DFT results

[VASP (PBE, half hole)] +0.5%-strained, O-bridged dimer structure HS–Si–O–Si–NH2: shift in 2p binding energy of the Si atom on the left = 1.51 eV, Si 2p core-level shift of the right atom = 1.27 eV
[VASP (PBE, half hole)] HO–Si–NH–Si(O)–CH3 dimers at +0.5% strain: shift in 2p binding energy of the Si atom on the left = 1.25 eV, Si 2p core-level shift of the right atom = 1.34 eV
[Quantum ESPRESSO (PBE, equivalent core)] HS-Si-CH2-Si-NH2 dimer configuration (strain ε = −1%): shift in 2p binding energy of the Si atom on the left = 0.75 eV, Si 2p core-level shift of the right atom = 0.77 eV
[VASP (PBE, initial state)] +1%-strained surface with HO–Si(O)(O)–Si–CCH dimers: shift in 2p binding energy of the Si atom on the left = 1.27 eV, Si 2p core-level shift of the right atom = 0.07 eV
[Quantum ESPRESSO (PBE, equivalent core)] H–Si–CH2–Si–F dimers at +1% strain: shift in 2p binding energy of the Si atom on the left = 0.46 eV, Si 2p core-level shift of the right atom = 1.42 eV
[r2SCAN ΔSCF with a full core hole] Si–Si dimer with its dangling bonds capped by –H (left) and –NH2 (right) under an applied strain of −0.5%: shift in 2p binding energy of the Si atom on the left = 0.26 eV, Si 2p core-level shift of the right atom = 0.62 eV
[Quantum ESPRESSO (PBE, equivalent core)] H–Si(CH2)–NH–Si(O)–PH2 dimers at −1% strain: shift in 2p binding energy of the Si atom on the left = 0.90 eV, Si 2p core-level shift of the right atom = 1.54 eV
[VASP (PBE, half hole)] Cl–Si–Si–Cl surface dimer under −1% strain: shift in 2p binding energy of the Si atom on the left = 0.81 eV, Si 2p core-level shift of the right atom = 0.81 eV